Computed values

Formula	Symmetry	System	Functional	Remark	Result
Zn2LaAuTe4	P2/m, #10	-	r2SCAN	-	N(E) within ~0.2 eV of EF 0.100 states/eV per atom
Ce2NiRh5B2	I4/mmm, #139	-	PBEsol	doubtful	N(E) within ~0.2 eV of EF 1.616 states/eV per atom
Fe6CoPt2Ni	P4mm, #99	external pressure of 2.5 GPa	PBEsol	-	N(E) within ~0.2 eV of EF 0.856 states/eV per atom; spin polarization P close to the Fermi level -44.05 %; largest local spin magnetic moment μ_spin 2.882 μ_B
CrAl3	I4/mmm, #139	-	HSE06	not the ground state	N(E) within ~0.2 eV of EF 0.270 states/eV per atom; spin polarization P close to the Fermi level -21.17 %; largest local spin magnetic moment μ_spin 3.287 μ_B
Pt2Ni3Pb4	P3m1	on the lattice of Pt2Ni3Sn4	r2SCAN	-	N(E) within ~0.2 eV of EF 0.455 states/eV per atom; polycrystalline shear modulus in the Voigt-Reuss-Hill approximation 53.11 GPa; E_Hill 144.7 GPa; elastic stiffness constant C11 236.9 GPa; elastic stiffness constant C12 158.5 GPa; elastic stiffness constant C13 127.8 GPa
LaAuO3	Pm-3m	-	vdW-DF-cx	-	N(E) within ~0.2 eV of EF 0.152 states/eV per atom; polycrystalline shear modulus in the Voigt-Reuss-Hill approximation 37.90 GPa; E_Hill 105.5 GPa; elastic stiffness constant C11 308.0 GPa; elastic stiffness constant C12 91.53 GPa; elastic stiffness constant C44 15.31 GPa
SnHfS3Te	P3m1	-	HSE06	-	N(E) within ~0.2 eV of EF 0.140 states/eV per atom
RhCo3C	Pm-3m, #221	fixed RhCo3N cell	LDA	-	N(E) within ~0.2 eV of EF 1.621 states/eV per atom; spin polarization P close to the Fermi level -29.99 %; largest local spin magnetic moment μ_spin 1.171 μ_B